Q: What does PBEsol on HSE06 geometries give for Fe in an interstitial position in wurtzite gallium nitride (charge +2, spin 2, about Cs symmetry, nucleus: Ga with 4 N at 1.93 to 1.99 Å, 3.91 Å from the atom with the most spin) (remark: the isotropic part lacks core polarization)?
A: The A_iso(⁶⁹Ga) is 24.7 MHz and the ⁶⁹Ga anisotropic hyperfine parameter b (A∥ = a + 2b) is 2.12 MHz.

Q: What does r2SCAN on HSE06 geometries give for a Ga vacancy in monoclinic gallium oxide (charge -1, spin 1, on the Ga site with 4 O at a mean 1.84 Å, about C2h symmetry, nucleus: Ga with 6 O at 1.92 to 2.09 Å, 1.97 Å from the atom with the most spin, mean of 4 alike) (remark: the isotropic part lacks core polarization; in a test radical the isotropic part was over 25% off the all-electron value)?
A: The A_iso(⁶⁹Ga) is -45.8 MHz and the ⁶⁹Ga anisotropic hyperfine parameter b (A∥ = a + 2b) is -0.25 MHz.

Task: estimate the r2SCAN on HSE06 geometries result for an O vacancy neighboring an In vacancy in InGaZnO4 (IGZO) (P2/m, monoclinic) (Ga and Zn ordered in rows, charge 0, spin 1/2, on the In site with 6 O at a mean 2.19 Å and the O site with 3 In and 1 Zn at a mean 2.12 Å, about Cs symmetry, nucleus: Ga with 5 O at 1.86 to 2.22 Å, 4.61 Å from the atom with the most spin, mean of 2 alike) (remark: the isotropic part lacks core polarization; in a test radical the isotropic part was over 25% off the all-electron value).
Answer: A_iso(⁶⁹Ga) -7.43 MHz and ⁶⁹Ga anisotropic hyperfine parameter b (A∥ = a + 2b) 0.39 MHz